With DFT (PBE), we obtain for Pt2Ni2SiGe3 [Pm] an average DOS within approximately ±0.2 eV of the Fermi level of 0.393 states/eV per atom.
With DFT (PBE), we obtain for FeCo6Pt [P4/mmm] (biaxially strained by -1.5% in the (110) plane) a net spin moment of 1.6 Bohr magnetons per atom.